First-principles data

| formula | space group | system | method | result |
|---|---|---|---|---|
| tantalum carbide (TaC2) | P6/mmm | - | LDA | ρλ figure of merit for basal-plane transport 4.438 10⁻¹⁶ Ω m²; product of resistivity and electron mean free path along the c direction 4.078 10⁻¹⁶ Ω m² |
| hcp titanium | - | - | r²SCAN | ρλ figure of merit for basal-plane transport 13.03 10⁻¹⁶ Ω m²; product of resistivity and electron mean free path along the c direction 10.61 10⁻¹⁶ Ω m² |
| Al2NP | R-3m | - | r²SCAN | ρλ figure of merit for basal-plane transport 13.12 10⁻¹⁶ Ω m²; product of resistivity and electron mean free path along the c direction 24.86 10⁻¹⁶ Ω m² |
| fcc Ir | Fm-3m | +3% biaxial strain in the (001) plane | optB86b-vdW | ρλ figure of merit for basal-plane transport 3.638 10⁻¹⁶ Ω m²; product of resistivity and electron mean free path along the c direction 4.142 10⁻¹⁶ Ω m²; strain energy 48.04 meV atom⁻¹; average in-plane normal stress (+ tensile, − compressive) 16.85 GPa |
| Nb | Im-3m | -1.5% biaxial strain in the (001) plane | PBEsol | ρλ figure of merit for basal-plane transport 3.749 10⁻¹⁶ Ω m²; product of resistivity and electron mean free path along the c direction 3.870 10⁻¹⁶ Ω m²; strain energy 5.588 meV atom⁻¹; average in-plane normal stress (+ tensile, − compressive) -3.809 GPa |
| TiTaNbC3 | I4mm | - | PBEsol | ρλ figure of merit for basal-plane transport 8.863 10⁻¹⁶ Ω m²; product of resistivity and electron mean free path along the c direction 8.537 10⁻¹⁶ Ω m²; Poisson's ratio (Hill) 0.210; aggregate compressional wave velocity V_P 8.101 km/s; v_t (polycrystal) 4.906 km/s; Debye temperature from elastic constants 733.6 K |
| IrPt | P-6m2 | - | PBEsol | ρλ figure of merit for basal-plane transport 5.123 10⁻¹⁶ Ω m²; product of resistivity and electron mean free path along the c direction 3.808 10⁻¹⁶ Ω m² |
| EuGe2-type calcium disilicide | - | - | r²SCAN | ρλ figure of merit for basal-plane transport 33.66 10⁻¹⁶ Ω m²; product of resistivity and electron mean free path along the c direction 59.68 10⁻¹⁶ Ω m² |
| L12 scandium trialuminide | - | biaxial ε_∥ = +2.4%, (111) plane | r²SCAN | ρλ figure of merit for basal-plane transport 12.99 10⁻¹⁶ Ω m²; product of resistivity and electron mean free path along the c direction 13.33 10⁻¹⁶ Ω m²; strain energy 12.53 meV atom⁻¹; average in-plane normal stress (+ tensile, − compressive) 4.741 GPa |
| B2 ruthenium aluminide | - | -2.25% (111) biaxial strain, out-of-plane dimension fixed | PBEsol | ρλ figure of merit for basal-plane transport 5.266 10⁻¹⁶ Ω m²; product of resistivity and electron mean free path along the c direction 5.429 10⁻¹⁶ Ω m²; strain energy 23.41 meV atom⁻¹; average in-plane normal stress (+ tensile, − compressive) -13.44 GPa |
| tungsten niobium carbide (WNbC2) | P-6m2 | at the lattice parameters of TaNbC2 | r²SCAN | ρλ figure of merit for basal-plane transport 8.420 10⁻¹⁶ Ω m²; product of resistivity and electron mean free path along the c direction 41.42 10⁻¹⁶ Ω m² |
| MoP | P-6m2 | at 4 GPa | PBE | ρλ figure of merit for basal-plane transport 12.63 10⁻¹⁶ Ω m²; product of resistivity and electron mean free path along the c direction 8.980 10⁻¹⁶ Ω m² |
| rock-salt tantalum monocarbide | - | biaxial ε_∥ = +0.5%, (001) plane | r²SCAN | ρλ figure of merit for basal-plane transport 7.029 10⁻¹⁶ Ω m²; product of resistivity and electron mean free path along the c direction 7.058 10⁻¹⁶ Ω m²; strain energy 1.494 meV atom⁻¹; average in-plane normal stress (+ tensile, − compressive) 4.271 GPa |
| NbPt | P63/mmc | - | r²SCAN | ρλ figure of merit for basal-plane transport 8.868 10⁻¹⁶ Ω m²; product of resistivity and electron mean free path along the c direction 10.80 10⁻¹⁶ Ω m² |
| Y2C (diyttrium carbide) | R-3m | under 3 GPa | PBEsol | ρλ figure of merit for basal-plane transport 13.59 10⁻¹⁶ Ω m² |
| titanium tungsten carbide (TiWC) | I-4m2 | - | r²SCAN | ρλ figure of merit for basal-plane transport 17.46 10⁻¹⁶ Ω m²; product of resistivity and electron mean free path along the c direction 15.71 10⁻¹⁶ Ω m²; Poisson's ratio (Hill) 0.295; aggregate compressional wave velocity V_P 5.936 km/s; v_t (polycrystal) 3.198 km/s; Debye temperature from elastic constants 453.8 K |